Computed values

CaMg5 in Cmmm by r²SCAN => average net Bader charge per Ca atom 1.19 e, average net Bader charge per Mg atom -0.24 e
Rb$_{2}$Mg$_{3}$Cl$_{8}$ in C2/m by r2SCAN+rVV10 => principal component of the electric field gradient at the rubidium site -5.64 ×10²¹ V/m², Rb-site field-gradient asymmetry parameter 0.26, magnitude of C$_{Q}$(Rb) 18.2 MHz, highest nuclear quadrupole resonance frequency of rubidium 9.20 MHz
barium monosilicide in Cmcm by r²SCAN => ε$_{2}$^inter(3 eV) 13, ε$_{2}$^inter(5 eV) 6.4
Ta$_{4}$Nb$_{3}$Pd in P4/mmm by r²SCAN => tantalum 5d occupation number per atom 3.9, normalized first moment of the occupied Ta 5d projected density of states about E$_{F}$ -1.91 eV, niobium 4d occupation number per atom 4.3, normalized first moment of the occupied Nb 4d projected density of states about E$_{F}$ -1.81 eV, palladium 4d occupation number per atom 9.1, normalized first moment of the occupied Pd 4d projected density of states about E$_{F}$ -4.12 eV
C$_{32}$H$_{30}$Cl$_{4}$N$_{4}$O$_{4}$ in P$\bar{1}$ by r2SCAN+rVV10 => carbon 2p occupation number per atom 2.7, C 2p-band center vs. VBM (occupied states) -4.74 eV, hydrogen 1s occupation number per atom 0.6, H 1s-band center vs. VBM (occupied states) -5.33 eV, oxygen 2p occupation number per atom 4.7, O 2p-band center vs. VBM (occupied states) -3.98 eV
YMoC2 in Pnma by r²SCAN => ħω_p (intraband, unscreened) 3.22 eV, lowest principal unscreened plasma frequency 2.65 eV, lowest plasmon excitation energy 14.84 eV, solar energy absorption of an opaque layer 49 %, daylight transmission at 10 nm thickness 26 %, hyperbolic spectral bandwidth Δ(ħω) 0.00 eV
Zr$_{2}$Nb$_{2}$Au in I4/mmm by r²SCAN => N_4d(E$_{F}$) of Zr in states/(eV·Zr atom) 0.88, N_4d(E$_{F}$) of Nb in states/(eV·Nb atom) 0.81, N_5d(E$_{F}$) of Au in states/(eV·Au atom) 0.12
Ti2S3 in C2/c by HSE => max abs(m) in Ti atomic spheres 0.69 μ_B